{"compound": "Ni8GaP2", "space_group": "P-1", "method": "DFT-r2SCAN", "(ρλ)_max (worst transport axis) [×10⁻¹⁶ Ω m²]": 20.1}
{"compound": "CePt2Zn", "space_group": "P63/mmc", "method": "DFT-r2SCAN", "(ρλ)_max (worst transport axis) [×10⁻¹⁶ Ω m²]": 24.3}
{"compound": "Sc3Ag4Ga2", "space_group": "C2/m", "method": "DFT-r2SCAN", "(ρλ)_max (worst transport axis) [×10⁻¹⁶ Ω m²]": 21.0}
{"compound": "ScHfZrAl", "space_group": "Pmmm", "method": "DFT-r2SCAN", "(ρλ)_max (worst transport axis) [×10⁻¹⁶ Ω m²]": 16.8}
{"compound": "Zr2NiAs", "space_group": "Amm2", "method": "DFT-r2SCAN", "(ρλ)_max (worst transport axis) [×10⁻¹⁶ Ω m²]": 24.6}
{"compound": "Ba2Ga3Al6", "space_group": "P-62m", "method": "DFT-r2SCAN", "(ρλ)_max (worst transport axis) [×10⁻¹⁶ Ω m²]": 27.8}
{"compound": "Y2Cu3Si", "space_group": "Pmm2", "method": "DFT-r2SCAN", "(ρλ)_max (worst transport axis) [×10⁻¹⁶ Ω m²]": 14.9}
{"compound": "Zr3Ni7P4", "space_group": "C2/m", "method": "DFT-r2SCAN", "(ρλ)_max (worst transport axis) [×10⁻¹⁶ Ω m²]": 39.6}
{"compound": "BaMg3Sn2", "space_group": "C2/m", "method": "DFT-r2SCAN", "(ρλ)_max (worst transport axis) [×10⁻¹⁶ Ω m²]": 78.7}
{"compound": "BaAu6Ga2Ge2", "space_group": "P-1", "method": "DFT-r2SCAN", "(ρλ)_max (worst transport axis) [×10⁻¹⁶ Ω m²]": 28.2}
{"compound": "La8Ge5Si", "space_group": "I-4", "method": "DFT-r2SCAN", "(ρλ)_max (worst transport axis) [×10⁻¹⁶ Ω m²]": 929}
{"compound": "LuAl", "space_group": "Pbcm", "method": "DFT-r2SCAN", "(ρλ)_max (worst transport axis) [×10⁻¹⁶ Ω m²]": 30.5}
{"compound": "Pd3Au4Zn2", "space_group": "C2/m", "method": "DFT-r2SCAN", "(ρλ)_max (worst transport axis) [×10⁻¹⁶ Ω m²]": 17.9}
{"compound": "Y3Pd2Al9", "space_group": "Immm", "method": "DFT-r2SCAN", "(ρλ)_max (worst transport axis) [×10⁻¹⁶ Ω m²]": 43.6}
{"compound": "Y3Mg3PtSi2", "space_group": "P-62m", "method": "DFT-r2SCAN", "(ρλ)_max (worst transport axis) [×10⁻¹⁶ Ω m²]": 52.0}
{"compound": "Y2Pd5Au", "space_group": "I4/mmm", "method": "DFT-r2SCAN", "(ρλ)_max (worst transport axis) [×10⁻¹⁶ Ω m²]": 23.6}